DFT results

Mn5ZnGa4 (No. 123), (101)-oriented surface, 7.9 Å thick layer by HSE03 → work function φ 4.04 eV
ScCu5 (No. 191), point defect Pd(Cu) (6-fold site), doped with 10% palladium by r2SCAN → unit cell dimension a 4.838 angstrom, c 4.144 angstrom, doped-site bond distance d_avg, averaged over the 6 nearest neighbours 2.544 angstrom, volume change per atom 2.416 %